First-principles data

| Formula | Space group | System | Method | Remark | ΔEf [eV atom⁻¹] | experimental value |
|---|---|---|---|---|---|---|
| Li3Ag3Cl5Br | P3m1 | - | r2SCAN | doubtful: it includes the strain energy of another functional's geometry | -1.31 | - |
| Cs2RhCl3I3 | R3m | - | PBEsol | - | -1.13 | - |
| Gd3Au3As4 | I-43d | - | PBE+U | - | -0.82 | - |
| Ag2HBr | P4/nmm | - | PBE | - | -0.01 | - |
| Nb2VN3 | Immm | - | MACE-MPA-0 (machine-learned potential) | - | -0.93 | - |
| ZrN | P6_3/mmc | started as P63/mmc | LAK | - | -1.79 | ZrN (cubic, Fm-3m): formation enthalpy -366 kJ/mol |
| RbHgCl3 | Pm-3m | - | PET-MAD-S 1.6 (machine-learned potential) | - | -1.38 | - |
| AlIn5NAs5 | Pm | - | revTPSS | doubtful: it includes the strain energy of another functional's geometry | -0.07 | - |